- GdNi2 (Fd-3m): AM05+U electronic density of states near the Fermi level (within about 0.4 eV) 0.637 states/eV per atom, spin polarisation in the vicinity of the Fermi level 14.77 %, maximum atom-resolved spin moment 6.962 μ_B
- CdZn4Te5 (Cm): SevenNet-l3i5 (machine-learned potential) polycrystalline shear modulus in the Voigt-Reuss-Hill approximation 17.64 GPa, Young's modulus (Voigt–Reuss–Hill average) 46.48 GPa, Poisson's ratio νH in the Hill approximation 0.318, longitudinal wave speed cL in a polycrystal 3.481 km s⁻¹, polycrystalline transverse sound velocity 1.799 km s⁻¹, elastic Debye temperature θD 191.2 K
- ordered In0.75Al0.25Sb (P3m1): HSE a-axis length 4.550 Å, c 14.97 Å, ρ_calc 5.309 g/cm³, average nearest-neighbor distance 2.769 Å, minimum atomic pair distance r_min 2.681 Å
- ordered AlP0.5As0.5 (I-42d): HSE polycrystalline shear modulus in the Voigt-Reuss-Hill approximation 48.03 GPa, Young's modulus (Voigt–Reuss–Hill average) 121.0 GPa, elastic stiffness constant C11 127.8 GPa, elastic stiffness constant C12 61.77 GPa, elastic stiffness constant C13 61.88 GPa, elastic stiffness constant C33 127.6 GPa
- ScPtCuSn (F-43m): GGA-PBEsol theoretical energy band gap 0.00 eV
- Cu4ScInAl2S4Se4 (C2): GGA-PBEsol me* 0.16 m_e
- Co2Zn2Ga(100) (P4/mbm), film thickness 8.8 Å: HISS magnetic moment per atom 0.54 μ_B/atom
- Fr2Cs2CuBr3 (Cmmm): HSE volume per atom 51.9 Å^3/atom
- ordered Mg0.375Zn0.625S0.625Se0.375 (Pm): r²SCANh theoretical largest eigenvalue gap in the neighborhood of the Fermi level 3.031 eV, theoretical energy gap between occupied and unoccupied states 3.031 eV
- NiSi (Pmmn), Ga-on-Ni substitution (GaNi), 1 of 16 replaced: GGA-PBEsol electronic density of states near the Fermi level (within about 0.4 eV) 0.353 states/eV per atom
- RbK2NbO4(100) (I-42m), film thickness 8.9 Å: HISS (remark: doubtful: it includes the strain energy of another functional's geometry) E_surf 0.50 J m-2
- ordered Mg0.4Cd0.4Zn0.2Te (I-4m2), In-on-Cd substitution (InCd), In doping level: 25%: r²SCAN a-axis length 4.561 Å, c 32.64 Å, ⟨d⟩ from the doped site to its 4 NNs 2.970 Å, atomic volume change ΔΩ/Ω0 1.954 %